Computed values

Within r2SCAN+rVV10//rev-vdW-DF2, PdF<sub>2</sub> in Pbca, #61 (remark: not checked against measurements; counts from a falsely ferromagnetic state of an element; open d shells are described poorly without a U) is found to have a heat of formation at 298 K from solid palladium and F<sub>2</sub> gas at 1 bar, with harmonic phonons of -1.436 eV per atom.

Within r2SCAN-D4//ωB97X-D3(BJ), the gas-phase dissociative electron attachment e⁻ + InMe(OH) → In(OH) + CH3⁻ (remark: not checked against measurements) is found to have a thermodynamic threshold energy at 0 K of 0.77 eV.

Within r2SCAN+rVV10//rev-vdW-DF2, cleavage of hydrogen from surface-bound SiHBr, with SiBr and H both staying adsorbed, on tetragonal WSi<sub>2</sub>(112) terminated by silicon (remark: the same calculation in rev-vdW-DF2 missed its lab check; the surface itself rearranges; the barrier may be too low, as DFT didn't follow the whole path) is found to have an energy barrier for the surface reaction from the adsorbed initial state of 0.66 eV.

A Ga<sub>Zn</sub>-O<sub>i</sub> pair in InGaZnO<sub>4</sub> in P2/m, #10 (Ga/Zn order: rows, net charge: 0, spin: 1/2, symmetry: ~C1) was studied in PBEsol on HSE06 geometries (remark: this charge is never the stable one), where its summed spin population Σρ(Ga) equals 0.00 electrons, its summed spin population Σρ(In) equals 0.00 electrons, its summed spin population Σρ(O) equals 0.97 electrons and its summed spin population Σρ(Zn) equals 0.03 electrons.

Within HSE06 hybrid DFT, Ag<sub>i</sub> in hexagonal GaN (ground-state configuration in each charge state) (remark: not checked against measurements) is found to have a lowest principal value of the force dipole tensor at defect charge q = +2, Fermi level at the top of the valence band (positive when it dilates the crystal) of 24.8 eV, an intermediate principal value of the elastic dipole tensor (positive = expansive) for charge state +2, Fermi level at the VBM of 25.6 eV and a highest principal component of the elastic dipole tensor, P<sub>max</sub> (charge state +2, Fermi level at the valence band maximum, positive for expansion of the host) of 26.0 eV.

As measured, BeO (P63mc) has a thermal conductivity of 240 W/(m K) (99.5% pure ceramic). Within HSE06 (partly with r2SCAN force constants) + Boltzmann transport (3- and 4-phonon and isotope scattering), wurtzite BeO in P6<sub>3</sub>mc, #186 (mean over all directions) (remark: not checked against measurements) is found to have a κ<sub>lat</sub>(200 K) of 763 W/m·K, a κ<sub>lat</sub>(300 K) of 382 W/m·K, a κ<sub>lat</sub>(400 K) of 252 W/m·K and a κ<sub>lat</sub>(600 K) of 148 W/m·K.

a free-standing (101) film of 4 cation layers cut from anatase (I41/amd) TiO2 (2×1 cell, with 2 × (O added as a peroxide) on each face per 39 Å² cell) was studied in LDA on r2SCAN+rVV10 geometries (remark: not checked against measurements), where its surface energy γ (mean of both faces, relative to the crystal and free O2 at 0 K) equals 0.9 J m⁻², its ΔE<sub>rxn</sub> for bare film + O<sub>2</sub> → surface peroxide, per O added (negative if exothermic) equals 0.134 eV and its unsigned vacuum potential jump ΔV<sub>vac</sub> between opposite faces equals 0.01 eV.

Within r2SCAN+rVV10, H2O adsorbed on a full inhibitor layer of 3-hexyne (bound by hexyne → C6H9* + ½ H2; 3.4 per nm²) on clean W(110) surface (1.48 nm² periodic slab model) (remark: this method missed its lab check on layers' densities and losses) is found to have a non-dissociative adsorption energy (negative if bound) of -0.44 eV.

Mo(C<sub>6</sub>H<sub>6</sub>)(CO)* dissociation into Mo(C<sub>6</sub>H<sub>6</sub>)* and CO* on O-precovered Mo(110) (8.0 O/nm²) (periodic surface cell of 1.12 square nanometres) was studied in harmonic transition-state theory on r2SCAN+rVV10//rev-vdW-DF2 (remark: the same calculation in rev-vdW-DF2 missed its lab check on clean surfaces' barriers; the layer rearranges into a higher form than its reference, and a lower one may exist; the barrier may be too high, as the path starts above the reactants' lowest state), where its log₁₀ of the forward rate constant k<sub>f</sub> (s⁻¹) at 200 °C equals -0.6, its log₁₀ of the forward rate constant k<sub>f</sub> (s⁻¹) at 300 °C equals 1.6 and its log₁₀ of the forward rate constant k<sub>f</sub> (s⁻¹) at 400 °C equals 3.2.

Within transition-state theory on ωB97M-V//r2SCAN+rVV10, the reaction C6H15OSi* + H* → C6H16OSi at a full inhibitor layer of (tert-butyl)(dimethylamino)dimethylsilane (bound by SiMe2(tBu)(NMe2) + H* → SiC6H15* + C2H7N; 2.1 per nm²) on amorphous SiO2 with 4.1 OH per nm² (1.45 nm² cell) (remark: r2SCAN+rVV10 missed its lab check on layers' densities and losses; one patch of a glass that a learned potential made; the products lie above the transition state; the slab has a lower form) is found to have an Arrhenius E<sub>a</sub> of the forward reaction at 250 °C of 1.32 eV and a lg(k<sub>forward</sub>/s⁻¹) at 250 °C of 0.1.

Within DFT (PBEsol), Be-substituted wurtzite ZnO (25% cation-site substitution) ((0001) thin film under +3% biaxial strain, one quasirandom Zn<sub>36</sub>Be<sub>12</sub>O<sub>48</sub> supercell) (remark: the same calculation in r2SCAN+rVV10 missed its lab check) is found to have an ε<sub>xx</sub>^∞ (x ⊥ c) of 4.38 and an electronic contribution-only relative permittivity ε<sub>∞</sub>,33, 3 ∥ c of 4.43.

NiSi in Pnma (stoichiometric crystal) was studied in r2SCAN + transition-state theory with r2SCAN vibrations (remark: this method missed its lab check on diffusion in compounds; a lower path may exist), where its E<sub>a</sub> of Si net-transport diffusivity (not tracer) at 300 °C, ∥ c equals 2.93 eV, its log10 D_Si (cm²/s) at 100 °C, ∥ c, net transport, not tracer equals -40.5, its log10 D_Si (cm²/s) at 300 °C, ∥ c, net transport, not tracer equals -26.7, its log10 D_Si (cm²/s) at 400 °C, ∥ c, net transport, not tracer equals -22.9, its c-axis diffusion prefactor D<sub>0</sub> for net mass transport of Si (non-tracer) equals 0.1 cm²/s and its ΔV* for Si diffusion ∥ c (net transport, not tracer) equals 1.25 atomic volumes.